First-principles data

At the HSE06@PBE level, BiSb3Se2Te4 (Cm, No. 8) (+1.5% strain applied along the [010] axis) (remark: doubtful: the step to a band edge, which was taken from another method's bands, may not hold here) shows a computed energy gap of 0.0 eV. At the HSE06 hybrid DFT level, CdZnS2 (P3m1, No. 156) (biaxial ε_∥ = +1%, (0001) plane) shows a computed energy gap of 2.5 eV. According to HSE06 hybrid DFT, Ba2Si (Fm-3m, No. 225) has a computed energy gap of 0.4 eV. According to r2SCAN meta-GGA, La2ScTiO6 (P4/mmm, No. 123) (at 4.5 gigapascals) has a computed energy gap of 0.0 eV.